compound; system; method; remark; lower limit of log10 of the uptake rate on Ru(0001) over that on HfO2 (250 °C); lower limit of log10 of the uptake rate on Ru(0001) over that on HfO2 (350 °C); upper limit of log10 of the uptake rate on Ru(0001) over that on HfO2 (250 °C); upper limit of log10 of the uptake rate on Ru(0001) over that on HfO2 (350 °C)
pair of bare Ru(0001) and, as its reference, amorphous HfO2 with 6.7 OH/nm²; "initial uptake of tetrakis(dimethylamido)hafnium after the inhibitor benzaldehyde (100 Pa; a layer with a one-molecule gap in each cell wherever it stays), under 10 Pa of precursor"; transition-state theory on r2SCAN+rVV10 (no better than guessing on published processes); "this method missed its lab check on sticking probabilities; first steps on ideal surfaces, not a film's selectivity; one patch of a glass that a learned potential made; the limits are for a further step that takes 1 s or no time; this approach missed its lab check on selectivity; uptake on Ru(0001) is rough"; -3.7; -6.6; -1.0; -2.5